Computed values

Crystal; Symmetry; Theory; Remark; Enthalpy of mixing ΔH_mix from the C2/m end members Sb2S3 and Bi2S3 [meV/atom]
BiSbS3; No. 8; rev-vdW-DF2; doubtful: the cell and its end members may not have kept one structure; 3.498